Task: estimate the MS2 result for tetragonal SnCu2Ag (P4/mmm).
Answer: density of states within about 0.2 eV of the Fermi energy 0.300 states/eV per atom and mean Fermi velocity ⟨vF⟩ 10.89 10⁵ m/s

Task: estimate the PBE result for WMoN2 (Pmma) (+1.2% biaxial strain in the (010) plane).
Answer: density of states within about 0.2 eV of the Fermi energy 0.465 states/eV per atom, strain energy per atom 6.665 meV atom⁻¹ and average in-plane stress (tensile positive) 8.560 GPa

Q: What does r2SCAN give for rhombohedral AlBNAs (R3m) (pressure: 2 GPa)?
A: The density of states within about 0.2 eV of the Fermi energy is 0.141 states/eV per atom.

Q: What does PBE give for tetragonal Cu3MgS4 (P4mm) (pressure: 16 GPa)?
A: The density of states within about 0.2 eV of the Fermi energy is 0.311 states/eV per atom.

Task: estimate the LDA result for hexagonal ordered Ti0.5Zr0.5N (P-6m2) ((10-10) in-plane biaxial strain of +2%).
Answer: density of states within about 0.2 eV of the Fermi energy 0.297 states/eV per atom, mean Fermi velocity ⟨vF⟩ 5.066 10⁵ m/s, strain energy per atom 15.17 meV atom⁻¹ and average in-plane stress (tensile positive) 11.56 GPa

Task: estimate the r2SCAN result for GeSiCSn (Pmm2).
Answer: density of states within about 0.2 eV of the Fermi energy 0.269 states/eV per atom and mean Fermi velocity ⟨vF⟩ 8.498 10⁵ m/s

Task: estimate the optB88-vdW result for tetragonal PtRh (P4/mmm) ((110) in-plane biaxial strain of +1.6%).
Answer: density of states within about 0.2 eV of the Fermi energy 1.940 states/eV per atom, strain energy per atom 7.562 meV atom⁻¹ and average in-plane stress (tensile positive) 4.340 GPa

Task: estimate the PBEsol result for PdPt3 (P4/mmm).
Answer: density of states within about 0.2 eV of the Fermi energy 1.777 states/eV per atom, mean Fermi velocity ⟨vF⟩ 3.284 10⁵ m/s, Drude ħω_p (rms average over x, y and z) 7.843 eV, ħω_p,ab 7.952 eV, intraband plasma frequency ωp (E ∥ c) 7.619 eV and direction-averaged resistivity scaling figure of merit (ρ0λ) 4.024 10⁻¹⁶ Ω m²

Q: What does LDA give for monoclinic PtVS4 (P2/m)?
A: The density of states within about 0.2 eV of the Fermi energy is 0.438 states/eV per atom, the spin polarization P close to the Fermi level is 71.45 % and the maximum spin magnetic moment on a single atom is 0.945 Bohr magnetons.

Q: What does PBE give for cubic NiCoPd2 (Fm-3m) (pressure: 6 GPa)?
A: The density of states within about 0.2 eV of the Fermi energy is 0.963 states/eV per atom, the mean Fermi velocity ⟨vF⟩ is 3.064 10⁵ m/s, the spin polarization P close to the Fermi level is -70.23 % and the maximum spin magnetic moment on a single atom is 2.181 Bohr magnetons.

Q: What does PBE give for W ((001) in-plane biaxial strain of -2%)?
A: The density of states within about 0.2 eV of the Fermi energy is 0.453 states/eV per atom, the mean Fermi velocity ⟨vF⟩ is 8.184 10⁵ m/s and the average in-plane stress (tensile positive) is -11.71 GPa.

Q: What does PBE give for Hf3Nb4 (Fmm2) (-1.5% uniaxial strain along [010], other dimensions held)?
A: The density of states within about 0.2 eV of the Fermi energy is 1.554 states/eV per atom, the strain energy per atom is 3.315 meV atom⁻¹ and the axial stress under uniaxial loading (tensile positive) is -2.779 GPa.